LiIrSe₂ (#166) / MACE-MPA-0 (machine-learned potential) / lowest q = 0 optical phonon frequency ν$_{opt}$ (minus sign if imaginary): 121.7 cm-1